r2SCAN+rVV10//rev-vdW-DF2 predicts that cleavage of oxygen from surface-bound OSiO, with SiO and O both staying adsorbed, on CoSi$_2$(111) terminated by silicon (remark: the same calculation in rev-vdW-DF2 missed its lab check) has an energy barrier for the surface reaction from the adsorbed initial state of 1.57 eV.